First-principles data

Ag occupying a single Ru vacancy in CsCl-type RuSi, 0.2 Å below the mixed Ru–Si termination of the (110) surface by RPBE on rescaled rev-vdW-DF2 geometries (remark: the same calculation in rev-vdW-DF2 missed its lab check on pure metals) -> ΔE_sub (Ag from Ag(s), Ru to Ru(s)) 1.13 eV
bare Ru(0001), reaction Ru(EtCp)(dmpd) → C14H19Ru* + H* (by C-H scission; Ru(EtCp)(dmpd) = (2,4-dimethylpentadienyl)(ethylcyclopentadienyl)ruthenium) at a full inhibitor layer of trimethoxy(propyl)silane (bound by Si(nPr)(OMe)3 → SiC6H15O3* + ½ H2; 1.9 per nm²), less one molecule per cell,, 1.57 nm² cell, gas at 10 Pa by transition-state theory on optB88-vdW//r2SCAN+rVV10 (remark: not checked against measurements; with estimated vibrations) -> Arrhenius activation energy at 250 °C, relative to the adsorbed state 0.24 eV, log10[k(250 °C)/s⁻¹] for the adsorbed precursor state reacting 10.8, log kb (base 10, backward reaction, s⁻¹) at 250 °C 7.4, base-10 logarithm of the reactive sticking coefficient, 250 °C 0.0
α-gallium nitride, Zr replacing Ga, atoms exchanged with reservoirs of the pure elements by r2SCAN with HSE06 band edges (remark: not checked against measurements) -> defect formation energy at mid-gap -1.89 eV, q minimizing the formation energy E_f(q) at EF = Eg/2 above the VBM 1 e
β-ditantalum nitride, r2SCAN-optimized geometry by LAK -> mean Fermi velocity vF 5.63 ×10⁵ m/s
methylated a-SiO2 (SiOCH model) with 2.8 Si-CH3 and 1.4 OH per nm², reaction O-[C3H9Si]* + TiBr4 → O-TiBr3* + [C3H9Si]Br at a full inhibitor layer of (dimethylamino)trimethylsilane (bound by SiMe3(NMe2) + H* → SiC3H9* + C2H7N; 0.7 per nm²), 1.45 nm² of surface per supercell by r2SCAN+rVV10 (remark: one patch of a glass that a learned potential made; the slab may have a lower form) -> Bader net atomic charge of the reacting O at the saddle point -1.54 e, Bader net atomic charge of the reacting Si at the saddle point 2.83 e, Bader net atomic charge of the reacting Ti at the saddle point 1.97 e, Bader net atomic charge of the reacting Br at the saddle point -0.56 e
reaction Sc(acac)2* + H* → Sc(acac)* + Hacac* on Sc/Si-terminated ScSi(010) (axes c < a < b), Hacac: acetylacetone (enol), acac: acetylacetonate by harmonic transition-state theory on r2SCAN+rVV10//rev-vdW-DF2 (remark: the same calculation in rev-vdW-DF2 missed its lab check on barriers; the program warned about an electronic state; the saddle is only one stage's, and another may be higher; DFT didn't follow the whole path) -> 200 °C forward rate constant per site at unit coverages, log10(k/s⁻¹) -22.4, 300 °C forward rate constant per site at unit coverages, log10(k/s⁻¹) -16.2, 400 °C forward rate constant per site at unit coverages, log10(k/s⁻¹) -11.7, base-10 logarithm of the per-site reverse rate constant in s⁻¹ at 300 °C and unit coverages 7.9
amorphous mixed oxide of indium, gallium and zinc in the atomic proportions 2:1:1, O atom (bonded to 2 Ga and 1 Zn; 2.96 Å from the defect) at an O vacancy holding two H (charge +2; as one H on metal and a hydroxyl; the missing O was bonded to 2 Ga and 1 Zn; nearest metals Ga at 1.8 Å, Ga at 1.9 Å, Zn at 2.1 Å, Ga at 2.5 Å and Ga at 3.7 Å) by r²SCAN (remark: such values missed their lab check; a learned potential made the glass) -> ¹⁷O quadrupolar coupling constant C_Q 4.82 MHz, EFG asymmetry parameter η 0.86
the first intermediate in the aqueous cleavage of the Si-O bond of Si(OH)3-OAl(OH)2(H2O) (a cluster model of a silicate of Al) by acid hydrolysis with H3O⁺, 3 further explicit waters, etchant at 1 mol/L, associative path; at this point: adduct by ωB97M-V/SMD//B3LYP-D4 -> Si(central)–O(leaving) Wiberg index 0.51, IAO net charge q(Si) of the central atom 1.91 e, IAO-derived partial atomic charge on the O being displaced -0.88 e